Computed values

We ran r2SCAN on CaGa$_2$SiO$_6$ in C2/c and found that its electron mass (at 4° from c) is 0.39 m_e, its electron mass (at 4° from the normal to the bc plane) is 0.46 m_e and its electron mass (along b) is 0.47 m_e.

When GaCrVO$_6$ in P4$_2$nm is calculated with r2SCAN+U, the electron mass (in the ab plane) is 3.1 m_e and the electron mass (along c) is 17 m_e.

When C19H12ClN3O in P-1 is calculated with r2SCAN+rVV10, the electron mass (at 2° from a) is 2.5 m_e, the electron mass (at 8° from [111]) is 18 m_e and the electron mass (at 8° from [01−1]) is 38 m_e.

We ran r2SCAN+rVV10 on Ba2GdInSe5 in Cmc21 and found that its electron mass (along a) is 0.18 m_e, its electron mass (along c) is 0.28 m_e and its electron mass (along b) is 0.53 m_e.

We ran r2SCAN+U+rVV10 on AgMnCl5 in Cc and found that its electron mass (along b) is 2.6 m_e, its electron mass (at 8° from c) is 8.0 m_e and its electron mass (at 8° from the normal to the bc plane) is 25 m_e.

When Tl$_2$CrNpO$_8$ in Cmmm is calculated with r2SCAN, the electron mass (along c) is 13 m_e, the electron mass (along b) is 46 m_e and the electron mass (along a) is 48 m_e.

We ran r2SCAN+rVV10 on C$_{30}$H$_{34}$P$_2$S$_2$ in P1 and found that its electron mass (at 15° from a) is 7.1 m_e and its electron mass (at 19° from the normal to the ab plane) is 31 m_e.

We ran r2SCAN+U on Sr$_2$VO(AsO$_4$)$_2$ in Cc and found that its electron mass (along [101]) is 1.2 m_e and its electron mass (at 5° from [10−1]) is 39 m_e.

We ran r2SCAN on GaMoO$_4$F in P4/nmm and found that its electron mass (in the ab plane) is 1.2 m_e and its electron mass (along c) is 7.8 m_e.

We ran r2SCAN on CaFe2O4-type CaGa$_2$O$_4$ and found that its electron mass (along b) is 0.29 m_e, its electron mass (along a) is 0.33 m_e and its electron mass (along c) is 0.37 m_e.

When EuCm3V4O16 in C222 is calculated with r2SCAN, the electron mass (along a) is 27 m_e.

When Na$_2$SnGeO$_4$ in Pmn2$_1$ is calculated with r2SCAN, the electron mass (along b) is 0.51 m_e, the electron mass (along a) is 0.65 m_e and the electron mass (along c) is 1.1 m_e.

When CsI$_3$ in Pnma is calculated with r2SCAN+rVV10, the electron mass (along a) is 2.0 m_e, the electron mass (along c) is 2.6 m_e and the electron mass (along b) is 7.4 m_e.

We ran r2SCAN+rVV10 on BaMg2Sb2 in P-3m1 and found that its electron mass (in the ab plane) is 0.26 m_e and its electron mass (along c) is 1.7 m_e.

When BaAg$_2$SiO$_4$ in I$\bar{4}$2m is calculated with r2SCAN, the electron mass (in the ab plane) is 0.34 m_e and the electron mass (along c) is 0.44 m_e.

When C$_{12}$H$_{28}$N$_{12}$O$_2$ in P$\bar{1}$ is calculated with r2SCAN+rVV10, the electron mass (at 2° from a) is 7.9 m_e.